DFT results

r2SCAN+rVV10 run on (0001)-oriented wurtzite GaN between short-circuited titanium-terminated TiN(111) electrodes, 8 cation planes thick, rock-salt TiN strained to fit the film, abrupt single-domain model (remark: this method missed its lab check; the electrode is strained by up to 6.6%; carriers spilled into the film in r2SCAN+rVV10, so barriers and fields reflect a pinned band edge, not the interface; includes any change in the interface's bonding) finished: n-type SBH difference between polarization states (away from minus toward the electrode) = -0.80 eV, electron barrier change ΔΦn upon switching, scaled to the thick-film limit (polarization away from the electrode minus toward it) = -0.77 eV, λ_eff = -0.026 Å
PBEsol on r2SCAN+rVV10 geometries run on shorted metal-insulator-metal capacitor with NiSi₂(110) electrodes and a wurtzite AlN(0001) dielectric, 8 cation planes thick, fluorite-type NiSi2 strained to fit the film, abrupt single-domain model (remark: the same calculation in r2SCAN+rVV10 missed its lab check; an electrode reconstructed; includes any change in the interface's bonding) finished: n-type SBH difference between polarization states (away from minus toward the electrode) = -0.59 eV
PBEsol on r2SCAN+rVV10 geometries run on polar tetragonal (P4mm) PbTiO₃(001) slab between the (001) faces of two short-circuited platinum electrodes, 16 cation planes thick, ending in TiO2 below and PbO above, fcc Pt strained to fit the film, abrupt single-domain model, at the top electrode (remark: the same calculation in r2SCAN+rVV10 missed its lab check; a band edge is near the Fermi level in r2SCAN+rVV10, so carriers may spill into the film; includes any change in the interface's bonding) finished: n-type SBH difference between polarization states (away from minus toward the electrode) = 0.23 eV
RPBE on r2SCAN+rVV10 geometries run on polar tetragonal (P4mm) BaTiO₃(001) slab between the (001) faces of two short-circuited vanadium electrodes, 17 cation planes thick, ending in TiO2, bcc V strained to fit the film, abrupt single-domain model (remark: the same calculation in r2SCAN+rVV10 missed its lab check; the electrode is strained by up to 5.9%; carriers spilled into the film in r2SCAN+rVV10, so barriers and fields reflect a pinned band edge, not the interface; includes any change in the interface's bonding) finished: n-type SBH difference between polarization states (away from minus toward the electrode) = 0.21 eV
LDA on r2SCAN+rVV10 geometries run on short-circuited Ru(0001)/HfO₂(001)/Ru(0001) capacitor with a polar Pca2_1 film, 8 cation planes thick, hcp Ru strained to fit the film, abrupt single-domain model, polarization counted from cubic fluorite (remark: the same calculation in r2SCAN+rVV10 missed its lab check; the electrode is strained by up to 6.4%; includes any change in the interface's bonding) finished: n-type SBH difference between polarization states (away from minus toward the electrode) = -0.18 eV
LDA on r2SCAN+rVV10 geometries run on a shorted capacitor of tetragonal (P4mm) BaTiO3 (001) between SrO-ended SrRuO3(001) electrodes, 17 cation planes thick, ending in TiO2, cubic perovskite SrRuO3 strained to fit the film, abrupt single-domain model, with Hf in place of all the outermost cations at its top interface, at the top electrode (remark: the same calculation in r2SCAN+rVV10 missed its lab check; a band edge may be pinned at the Fermi level; includes any change in the interface's bonding) finished: n-type SBH difference between polarization states (away from minus toward the electrode) = 0.59 eV
r2SCAN+rVV10 run on a shorted capacitor of polar (Pca21) Hf0.5Zr0.5O2 (001) between Mo(110) electrodes, 8 cation planes thick, ordered alloy, bcc Mo strained to fit the film, abrupt single-domain model, polarization counted from cubic fluorite, with 1/2 F added for each outermost cation at its top interface, at the bottom electrode (remark: this method missed its lab check; includes any change in the interface's bonding) finished: n-type SBH difference between polarization states (away from minus toward the electrode) = 0.15 eV, electron barrier change ΔΦn upon switching, scaled to the thick-film limit (polarization away from the electrode minus toward it) = 0.14 eV, λ_eff = 0.012 Å
RPBE on r2SCAN+rVV10 geometries run on short-circuited Ni(111)/ZrO₂(111)/Ni(111) capacitor with the film in the ferroelectric Pca2_1 phase, 6 cation planes thick, fcc Ni strained to fit the film, abrupt single-domain model, polarization counted from cubic fluorite (remark: the same calculation in r2SCAN+rVV10 missed its lab check; includes any change in the interface's bonding) finished: n-type SBH difference between polarization states (away from minus toward the electrode) = -0.07 eV